Relaxed structures from a DFT study of La on Hf's site next to Ta on Hf's site in HfO2 (P21/c)

They can include metastable forms and reference structures, such as a clean host or a free molecule. Learned potentials proposed many of the starting structures, and made any amorphous part.

A periodic cell (Hf46LaO96Ta, charge +1, net moment 1 μB), relaxed in r2SCAN:
144
Lattice="-4.2421 10.3633 -5.2226 4.2421 10.3633 5.2226 11.0983 -5.1817 -5.2226" pbc="T T T"
Hf 7.761 7.598 -8.95
O 6.176 6.5 -8.033
O 6.535 3.781 -7.865
O 6.691 9.116 -7.728
O 8.448 1.796 -6.993
O 3.379 6.912 -7.017
O 8.624 7.117 -7.026
Hf 5.035 2.77 -6.752
Hf -0.011 7.994 -6.745
Hf 5.114 7.971 -6.74
La 7.436 5.276 -6.357
Hf 7.301 0.206 -6.306
Hf 2.203 5.394 -6.321
Hf 2.203 10.564 -6.303
Hf 7.295 10.578 -6.314
O 9.061 -0.831 -6.053
O 9.11 9.508 -6.088
O 3.919 4.324 -6.046
O -1.187 9.51 -6.021
O 3.937 9.496 -6.039
O 9.521 4.335 -5.941
O 10.87 -3.836 -5.363
O 10.841 6.643 -5.367
O 5.726 1.282 -5.344
O 10.88 1.358 -5.333
O 0.625 6.518 -5.343
O 5.689 6.566 -5.254
O 0.626 11.693 -5.321
O 5.736 11.691 -5.343
O 10.851 11.713 -5.333
O 6.125 3.726 -5.062
O 1.122 9.026 -5.116
O 6.27 9.043 -5.117
O 8.047 0.858 -4.404
O 2.917 6.018 -4.402
O -2.193 11.221 -4.372
O 2.928 11.202 -4.396
O 8.056 11.219 -4.434
O 8.12 6.05 -4.225
Hf 9.755 15.32 -4.153
Hf 9.761 -0.219 -4.132
Hf 4.658 4.961 -4.124
Hf 4.669 10.136 -4.139
Hf 9.77 10.148 -4.116
Hf -0.458 10.156 -4.136
Hf 9.805 4.993 -3.97
Hf 6.859 2.348 -3.679
Hf 12.006 2.336 -3.666
Hf 1.793 7.558 -3.725
Hf 6.864 7.551 -3.673
Hf 12.008 7.589 -3.69
Hf 1.776 12.729 -3.711
Hf 6.852 12.733 -3.713
Hf 11.947 12.734 -3.728
O 8.6 -1.716 -3.425
O 8.605 3.444 -3.431
O 3.48 3.45 -3.408
O 3.504 8.616 -3.439
O 8.603 8.648 -3.419
O -1.68 8.668 -3.399
O -1.549 13.824 -3.421
O 3.485 13.806 -3.443
O 8.509 13.842 -3.433
O 0.21 6.418 -2.752
O 5.296 1.25 -2.712
O 10.415 1.251 -2.713
O 5.293 6.427 -2.686
O 10.459 6.465 -2.678
O 5.279 11.61 -2.728
O 10.411 11.572 -2.721
O 0.155 11.665 -2.705
O 5.304 16.805 -2.72
O 5.801 -1.254 -2.503
O 0.693 3.93 -2.504
O 5.799 3.923 -2.476
O 10.915 3.921 -2.455
O 0.687 9.111 -2.521
O 5.792 9.105 -2.501
O 10.926 9.099 -2.5
O 0.666 14.281 -2.456
O 5.78 14.288 -2.503
O 2.496 1.736 -1.781
O 7.604 1.731 -1.77
O 12.742 1.71 -1.805
O 2.483 6.926 -1.791
O 12.75 6.917 -1.796
O 2.489 12.106 -1.804
O 7.581 12.069 -1.813
O 2.494 17.305 -1.781
O 7.586 6.957 -1.736
Hf -0.837 7.853 -1.627
Hf -0.875 2.809 -1.529
Hf 4.23 2.804 -1.518
Hf 9.321 2.808 -1.504
Hf 4.216 7.992 -1.519
Hf 9.326 8.002 -1.506
Ta -0.858 13.242 -1.525
Hf 4.23 13.165 -1.534
Hf 1.324 0.218 -1.094
Hf 1.359 5.38 -1.088
Hf 6.436 5.406 -1.08
Hf 11.562 5.417 -1.059
Hf 1.308 10.614 -1.11
Hf 6.419 10.567 -1.084
Hf 1.348 15.79 -1.074
O 3.068 4.328 -0.808
O 8.172 4.346 -0.829
O 13.274 4.314 -0.815
O 3.03 9.52 -0.833
O 8.158 9.511 -0.808
O 3.056 14.691 -0.831
O 4.86 6.53 -0.1
O 9.972 6.523 -0.098
O 4.854 11.695 -0.117
O 10.454 3.845 0.115
O 0.263 3.862 0.109
O 5.368 3.85 0.131
O 5.341 9.033 0.107
O 10.481 9.025 0.106
O 0.241 14.236 0.094
O 5.364 14.197 0.1
O 0.257 19.399 0.074
O 0.328 9.111 0.184
O 2.072 6.027 0.824
O 7.156 6.028 0.843
O 12.288 6.056 0.813
O 2.03 11.229 0.805
O 7.169 11.223 0.816
O 2.071 16.398 0.83
Hf 3.823 4.995 1.084
Hf 8.897 4.975 1.092
Hf 3.773 10.163 1.074
Hf 8.899 10.151 1.084
Hf 3.808 15.313 1.06
Hf 6.01 7.571 1.523
Hf 11.117 7.565 1.533
Hf 6.01 12.736 1.525
O 2.6 8.639 1.789
O 7.731 8.634 1.797
O 2.633 13.813 1.78
O 4.444 6.441 2.509
O 4.431 11.623 2.485
O 4.916 9.118 2.705
Hf 3.365 7.999 3.691

A periodic cell (Hf46LaO96Ta), relaxed in r2SCAN:
144
Lattice="-4.2421 10.3633 -5.2226 4.2421 10.3633 5.2226 11.0983 -5.1817 -5.2226" pbc="T T T"
Hf 7.757 7.601 -8.941
O 6.094 6.52 -8.069
O 6.516 3.777 -7.881
O 6.657 9.147 -7.737
O 8.461 1.776 -6.994
O 3.364 6.924 -7.01
O 8.489 7.139 -7.044
Hf 5.029 2.77 -6.761
Hf -0.02 7.992 -6.74
Hf 5.107 7.985 -6.747
La 7.365 5.305 -6.382
Hf 7.302 0.209 -6.317
Hf 2.193 5.398 -6.32
Hf 2.198 10.575 -6.298
Hf 7.318 10.585 -6.308
O 3.92 4.341 -6.055
O 9.083 9.58 -6.069
O 9.04 -0.847 -6.041
O -1.191 9.5 -6.015
O 3.924 9.502 -6.036
O 9.328 4.319 -5.884
O 10.858 -3.841 -5.375
O 5.72 1.28 -5.345
O 10.87 1.343 -5.328
O 0.62 6.522 -5.339
O 10.831 6.5 -5.292
O 0.62 11.697 -5.325
O 5.722 11.7 -5.337
O 10.858 11.707 -5.324
O 5.678 6.588 -5.222
O 6.101 3.721 -5.057
O 1.117 9.031 -5.098
O 6.26 9.05 -5.116
O 8.047 0.883 -4.415
O 2.902 6.016 -4.393
O -2.2 11.216 -4.377
O 2.93 11.212 -4.402
O 8.035 11.219 -4.395
O 8.207 6.015 -4.197
Hf 9.738 15.325 -4.166
Hf 9.764 -0.205 -4.129
Ta 9.799 4.936 -4.07
Hf 4.642 4.964 -4.121
Hf 4.661 10.133 -4.141
Hf 9.765 10.14 -4.14
Hf -0.464 10.15 -4.12
Hf 6.837 2.343 -3.696
Hf 12.026 2.361 -3.686
Hf 1.77 7.555 -3.704
Hf 6.863 7.555 -3.672
Hf 11.995 7.562 -3.702
Hf 1.761 12.734 -3.696
Hf 6.839 12.732 -3.709
Hf 11.966 12.731 -3.711
O 8.627 3.485 -3.459
O -1.573 13.829 -3.487
O 8.568 -1.689 -3.417
O 3.48 3.442 -3.417
O 3.495 8.618 -3.43
O 8.602 8.624 -3.435
O -1.678 8.685 -3.361
O 3.493 13.794 -3.444
O 8.49 13.845 -3.437
O 5.297 1.252 -2.721
O 10.413 1.283 -2.722
O 0.196 6.429 -2.729
O 5.294 6.418 -2.681
O 10.429 6.393 -2.739
O 0.182 11.617 -2.705
O 5.274 11.596 -2.719
O 10.411 11.567 -2.719
O 5.3 16.802 -2.727
O 5.788 -1.249 -2.491
O 0.689 3.926 -2.501
O 5.803 3.92 -2.485
O 10.869 3.955 -2.515
O 0.683 9.096 -2.485
O 5.804 9.087 -2.511
O 10.911 9.076 -2.496
O 0.716 14.311 -2.508
O 5.774 14.288 -2.503
O 2.499 1.735 -1.783
O 7.61 1.739 -1.795
O 12.715 1.77 -1.772
O 2.486 6.929 -1.785
O 12.715 6.925 -1.794
O 2.482 12.102 -1.786
O 7.569 12.08 -1.799
O 2.496 17.286 -1.787
O 7.581 6.949 -1.75
Hf -0.889 2.812 -1.528
Hf 4.223 2.811 -1.516
Hf 9.333 2.798 -1.508
Hf -0.844 7.935 -1.527
Hf 4.22 7.983 -1.517
Hf 9.32 7.997 -1.517
Hf -0.867 13.201 -1.54
Hf 4.217 13.163 -1.526
Hf 1.322 0.22 -1.088
Hf 1.343 5.388 -1.089
Hf 6.433 5.396 -1.079
Hf 11.547 5.415 -1.078
Hf 1.321 10.575 -1.066
Hf 6.417 10.563 -1.085
Hf 1.334 15.768 -1.08
O 3.075 4.349 -0.837
O 8.166 4.331 -0.833
O 13.265 4.331 -0.832
O 3.064 9.517 -0.824
O 8.16 9.505 -0.818
O 3.059 14.691 -0.824
O 4.867 6.529 -0.096
O 9.96 6.52 -0.123
O 4.867 11.697 -0.115
O 5.369 3.844 0.111
O 10.458 3.843 0.093
O 0.245 3.869 0.101
O 5.364 9.027 0.106
O 10.47 9.022 0.112
O 0.261 14.211 0.113
O 5.363 14.202 0.106
O 0.252 19.398 0.075
O 0.367 9.059 0.22
O 2.074 6.037 0.819
O 7.161 6.022 0.838
O 12.26 6.054 0.802
O 2.083 11.243 0.816
O 7.169 11.215 0.816
O 2.077 16.405 0.825
Hf 3.818 4.982 1.087
Hf 8.893 4.967 1.086
Hf 8.895 10.142 1.085
Hf 3.795 10.153 1.085
Hf 3.798 15.322 1.078
Hf 6.005 7.56 1.529
Hf 11.112 7.568 1.532
Hf 6.004 12.735 1.524
O 2.648 8.628 1.803
O 7.732 8.623 1.795
O 2.622 13.815 1.789
O 4.431 6.449 2.515
O 4.434 11.624 2.489
O 4.945 9.119 2.713
Hf 3.37 7.997 3.699

A periodic cell (Hf46LaO96Ta, charge -1, net moment 1 μB), relaxed in r2SCAN:
144
Lattice="-4.2421 10.3633 -5.2226 4.2421 10.3633 5.2226 11.0983 -5.1817 -5.2226" pbc="T T T"
Hf 7.759 7.595 -8.938
O 6.098 6.514 -8.063
O 6.519 3.78 -7.875
O 6.659 9.141 -7.739
O 8.495 7.134 -7.053
O 8.456 1.8 -6.974
O 3.358 6.922 -7.01
Hf 5.031 2.769 -6.758
Hf -0.019 7.992 -6.742
Hf 5.108 7.981 -6.746
La 7.369 5.304 -6.352
Hf 7.306 0.214 -6.317
Hf 2.191 5.396 -6.316
Hf 2.198 10.573 -6.3
Hf 7.315 10.587 -6.31
O 3.913 4.336 -6.053
O 9.08 9.575 -6.063
O 9.042 -0.849 -6.047
O 9.393 4.385 -5.955
O -1.187 9.506 -6.023
O 3.926 9.503 -6.042
O 10.859 -3.843 -5.374
O 5.722 1.278 -5.349
O 10.859 1.323 -5.329
O 0.615 6.521 -5.336
O 10.859 6.537 -5.308
O 0.621 11.695 -5.326
O 5.723 11.699 -5.341
O 10.862 11.716 -5.324
O 5.642 6.589 -5.232
O 6.091 3.716 -5.054
O 1.119 9.026 -5.113
O 6.263 9.047 -5.121
O 8.039 0.859 -4.404
O 2.895 6.006 -4.389
O -2.199 11.21 -4.378
O 2.927 11.202 -4.397
O 8.04 11.235 -4.404
O 8.161 6.065 -4.206
Hf 9.738 15.326 -4.163
Hf 9.766 -0.211 -4.13
Ta 9.837 4.947 -4.109
Hf 4.643 4.965 -4.118
Hf -0.459 10.147 -4.123
Hf 4.668 10.13 -4.142
Hf 9.765 10.143 -4.134
Hf 6.865 2.355 -3.685
Hf 12.01 2.369 -3.694
Hf 6.881 7.533 -3.678
Hf 11.979 7.542 -3.697
Hf 1.77 7.555 -3.707
Hf 1.763 12.729 -3.695
Hf 6.837 12.734 -3.715
Hf 11.97 12.738 -3.705
O -1.573 13.83 -3.493
O 8.573 -1.703 -3.424
O 3.476 3.442 -3.416
O 8.613 3.458 -3.443
O 3.5 8.608 -3.443
O -1.66 8.665 -3.381
O 8.591 8.666 -3.409
O 3.494 13.792 -3.445
O 8.49 13.85 -3.434
O 5.297 1.253 -2.717
O 10.412 1.272 -2.723
O 0.199 6.426 -2.727
O 5.288 6.418 -2.678
O 10.397 6.44 -2.694
O 0.184 11.617 -2.712
O 5.275 11.605 -2.725
O 10.413 11.574 -2.719
O 5.294 16.802 -2.72
O 5.791 -1.25 -2.497
O 0.687 3.924 -2.501
O 5.793 3.923 -2.478
O 10.89 3.941 -2.506
O 0.7 9.098 -2.519
O 5.793 9.103 -2.505
O 10.921 9.089 -2.495
O 0.716 14.312 -2.505
O 5.773 14.291 -2.502
O 2.495 1.739 -1.778
O 7.603 1.74 -1.777
O 12.722 1.76 -1.779
O 2.485 6.933 -1.785
O 12.728 6.908 -1.801
O 2.486 12.106 -1.79
O 7.57 12.08 -1.802
O 2.492 17.291 -1.777
O 7.568 6.966 -1.728
Hf -0.891 2.808 -1.533
Hf 4.226 2.81 -1.516
Hf 9.328 2.811 -1.525
Hf -0.823 7.946 -1.521
Hf 4.225 7.987 -1.523
Hf 9.327 7.994 -1.518
Hf -0.865 13.204 -1.537
Hf 4.215 13.161 -1.527
Hf 1.321 0.219 -1.088
Hf 1.343 5.389 -1.087
Hf 6.433 5.401 -1.08
Hf 11.534 5.413 -1.091
Hf 1.317 10.57 -1.068
Hf 6.421 10.561 -1.086
Hf 1.329 15.768 -1.074
O 8.163 4.34 -0.826
O 13.265 4.329 -0.831
O 3.077 4.352 -0.84
O 3.087 9.534 -0.841
O 8.159 9.514 -0.808
O 3.06 14.696 -0.825
O 4.865 6.531 -0.095
O 9.955 6.518 -0.103
O 4.873 11.699 -0.116
O 5.366 3.843 0.114
O 10.455 3.847 0.095
O 0.248 3.861 0.1
O 0.436 9.004 0.136
O 5.371 9.025 0.111
O 10.473 9.018 0.109
O 0.259 14.223 0.121
O 5.359 14.201 0.108
O 0.254 19.401 0.078
O 2.071 6.038 0.817
O 7.154 6.018 0.849
O 12.261 6.053 0.799
O 2.089 11.236 0.811
O 7.17 11.217 0.824
O 2.071 16.397 0.838
Hf 3.815 4.984 1.086
Hf 8.892 4.968 1.088
Hf 8.9 10.147 1.083
Hf 3.793 10.151 1.079
Hf 3.792 15.317 1.083
Hf 6.004 7.561 1.532
Hf 11.111 7.563 1.53
Hf 6.004 12.735 1.525
O 2.649 8.625 1.799
O 7.734 8.622 1.795
O 2.621 13.805 1.784
O 4.432 6.447 2.516
O 4.437 11.62 2.487
O 4.945 9.117 2.715
Hf 3.363 7.998 3.698
